First-principles data

[r2SCAN] GaN (P63mc) with Si on 2.08% of the N sites (9.2×10²⁰ cm⁻³), periodic array of neutral dopants, at the undoped r2SCAN lattice, no spin-orbit coupling (remark: not checked against measurements): band velocity relative to the undoped band's (corrected for the array's band folding, valence band, at the level that one hole per dopant would reach) = 0.92, unfolded VB spectral weight retention at the one-hole-per-dopant level = 73 %, share of the band on Si (valence band, at the level that one hole per dopant would reach) = 0.6 %, share of the band on the replaced atom before doping (valence band, at the level that one hole per dopant would reach) = 1.6 %
[RPBE//rev-vdW-DF2] CH4 on CH3/Ir(111) at a precoverage of 7.8 CH3/nm², 1.03 nm² cell (remark: the same calculation in rev-vdW-DF2 missed its lab check on clean surfaces): E_ads (negative if bound) = 0.04 eV, weakening of adsorption relative to the clean surface (positive if weaker) = -0.05 eV
[HSE06 ΔSCF on r2SCAN geometries] non-crystalline In–Ga–Zn oxide with [In]:[Ga]:[Zn] = 2:1:2, O atom (neighbours In at 2.11 Å (which has 6 O), In at 2.11 Å (6 O), In at 2.14 Å (5 O); 3.44 Å from the defect) at interstitial H (charge -1; as H on metal; nearest metals In at 1.9 Å, In at 2.0 Å, Zn at 3.1 Å, Zn at 3.2 Å and In at 3.3 Å) (remark: not checked against measurements; a learned potential made the glass; the structure isn't a minimum in HSE06; usually not the lowest form at this charge; without the cell's charged background, about 0.2 eV higher per unit of positive charge): O 1s XPS binding energy shift vs. the mean over O atoms in the defect-free film = -0.67 eV
[transition-state theory on r2SCAN+rVV10] clean Si0.5Ge0.5(001)-2×1, reaction AsH3(g) → AsH2* + H* (dissociative adsorption) at the two atoms of one dimer (bare Si and bare Si), 2.46 nm² cell (remark: this method missed its lab check on barriers; one random arrangement of the alloy): log rate (base 10, s⁻¹ per free site) with the gas at 1 Torr as the initial state, at 600 °C = 4.2, log rate (base 10, s⁻¹ per free site) with the gas at 1 Torr as the initial state, at 800 °C = 4.0, log rate (base 10, s⁻¹ per free site) with the gas at 1 Torr as the initial state, at 1000 °C = 3.8, log₁₀ of the first-order rate constant for reaction from the adsorbed state, in s⁻¹, at 400 °C = 7.6, log₁₀ of the first-order rate constant for reaction from the adsorbed state, in s⁻¹, at 600 °C = 8.8, log₁₀ of the first-order rate constant for reaction from the adsorbed state, in s⁻¹, at 800 °C = 9.5
[rev-vdW-DF2] CH(ads) → C(ads) + H(ads) on HfN(100) with Hf/N termination (remark: the program warned about an electronic state): transition-state C–H bond length for the bond being broken = 1.86 angstrom, ν_imag of the transition state (magnitude, slab frozen) = 905 cm^-1, q_Bader(ads) at the TS = -0.72 e, zero-point energy contribution to the forward activation barrier = -0.17 eV
[HSE06 on r2SCAN+rVV10 geometries] tetragonal P42/nmc Hf0.5Zr0.5O2 with Mg substituting 3.12% of the cation sites and charge-compensating vacancies on 1.56% of the O sites, clamped to the polar phase's (001) plane at -2% biaxial strain, in its own lowest orientation, one quasi-random Zr16Hf15MgO63 cell (remark: not checked against measurements): highest occupied level relative to that of the polar Pca2_1 film, aligned at the anions = -0.08 eV, conduction band edge relative to that of the polar Pca21 film, with levels aligned at the anions = 0.31 eV
[harmonic transition-state theory on RPBE//rev-vdW-DF2] reaction Ru(C6H6)(tmm)* → Ru(tmm)* + C6H6* on Ru(0001), tmm: trimethylenemethane (remark: the path may rise further; only an estimate, as no saddle converged; the reactant is unbound in this method, so this means little): log10(k1/s⁻¹), forward step, T = 200 °C = 0.0, log10(k1/s⁻¹), forward step, T = 300 °C = 2.0, log10(k1/s⁻¹), forward step, T = 400 °C = 3.5
[transition-state theory on r2SCAN+rVV10] hydroxylated m-ZrO2(-111) with 4.5 × 10¹⁴ bridging OH/cm², reaction O-H* + Hf(NMe2)4 → O-Hf(NMe2)3* + HNMe2 (Hf(NMe2)4 = tetrakis(dimethylamido)hafnium) at a full inhibitor layer of butylphosphonic acid (bound by BuPO3H2 + OH* → PC4H10O3* + H2O; 4.5 per nm²), 1.33 nm² cell, gas at 10 Pa (remark: not checked against measurements; from a constrained structure, not a true saddle; the final products' energy is unknown; the reference layer relaxed to a lower form; with estimated vibrations): log10 of the net rate per site in s⁻¹ at 150 °C, ignoring competing reactions = -130.2, log10 of the net rate per site in s⁻¹ at 250 °C, ignoring competing reactions = -106.9, log10 of the net rate per site in s⁻¹ at 350 °C, ignoring competing reactions = -91.1
[r2SCAN with semicore states] amorphous InGaZnO4 of low density (4.75 g/cm³), O atom (bonded to 2 Ga and 1 Zn at 1.85 to 2.22 Å), defect-free, quenched sample 5 (remark: such values missed their lab check; a learned potential made the glass): ¹⁷O NMR quadrupolar coupling parameter C_Q = 6.04 MHz
[harmonic transition-state theory on RPBE//rev-vdW-DF2] the reaction Si2H6* → 2 SiH3* on Si-terminated tetragonal MoSi2(112) precovered with 16.9 Si per nm², 1.24 nm² cell (remark: the surface itself rearranges; the layer rearranges into a lower form than its reference; the layer has a lower arrangement that the search missed; counts from the reactant's rearranged layer): common logarithm of the rate constant of the back reaction in s⁻¹ per site, at 300 °C and unit coverages = -11.4
[transition-state theory on optB88-vdW//r2SCAN+rVV10] amorphous SiO2 surface bearing 4.1 OH groups per nm², reaction O-H* + Hf(MeCp)2Me2 → O-Hf(MeCp)2Me* + CH4 (Hf(MeCp)2Me2 = dimethylbis(methylcyclopentadienyl)hafnium) at a full inhibitor layer of acetic acid (bound by AcOH + OH* → C2H3O2* + H2O; 3.4 per nm²), 1.45 nm² cell, gas at 10 Pa (remark: not checked against measurements; one patch of a glass that a learned potential made; the slab has a lower form; with estimated vibrations): log10 of the forward rate constant from the adsorbed state (s⁻¹) at 250 °C = -2.6
[rev-vdW-DF2//r2SCAN+rVV10] Y2O3 (bulk) in Ia-3, etch reaction 1/2 Y2O3(s) + 3 Hhfac(g) → Y(hfac)3(g) + 1.5 H2O(g) (remark: only r2SCAN+rVV10 has a lab check's verdict): overall energy of reaction per atom etched = -0.65 eV
[HSE06-D3(BJ)//r2SCAN+rVV10 with a ωB97M-V cluster correction] otherwise H-passivated Si(110) surface, reaction Si2Cl6(g) → Si2Cl5* + Cl* (dissociative adsorption) at two bonded surface atoms (bare Si and bare Si), 1.25 nm² cell (remark: not checked against measurements): pre-reaction adsorption energy (negative = energetically favorable) = -0.55 eV, ΔE from reactants at infinite separation to product = -2.37 eV
[LAK on r2SCAN geometries] non-crystalline In–Ga–Zn oxide with [In]:[Ga]:[Zn] = 2:2:1, In atom (neighbours O at 2.07, 2.11, 2.11, 2.22 and 2.22 Å; nearest metal Ga at 3.27 Å; 2.59 Å from the defect) at interstitial H (charge +1; as a hydroxyl; nearest metals In at 2.6 Å, In at 2.8 Å, In at 2.9 Å, In at 3.0 Å and Ga at 3.1 Å) (remark: such values missed their lab check, which had only other elements; a learned potential made the glass; the sign means little, as η is near 1): C_Q(¹¹⁵In) = 181 MHz, electric field gradient asymmetry parameter = 0.98
[transition-state theory on HSE06-D3(BJ)//r2SCAN+rVV10] clean AlN(10-10), reaction Be (adatom) + Al (top layer) → Be (top layer) + Al (adatom) (an adatom's exchange into the top layer), 1.23 nm² cell (remark: not checked against measurements): log10 of the rate constant in s⁻¹ at 1100 °C = 9.1, log10 of the rate constant in s⁻¹ at 1350 °C = 9.7, log10 of the rate constant in s⁻¹ at 1600 °C = 10.2
[binary-encounter-Bethe (BEB) theory on Hartree-Fock orbitals with an ωB97M-V threshold] gaseous Ph, name: phenyl radical (remark: not checked against measurements): electron-impact total ionization cross section (TICS) at 10 eV = 0.183 Å², electron-impact total ionization cross section (TICS) at 12 eV = 0.867 Å², electron-impact total ionization cross section (TICS) at 15 eV = 2.01 Å², electron-impact total ionization cross section (TICS) at 20 eV = 4.42 Å², electron-impact total ionization cross section (TICS) at 30 eV = 8.20 Å², electron-impact total ionization cross section (TICS) at 50 eV = 11.5 Å²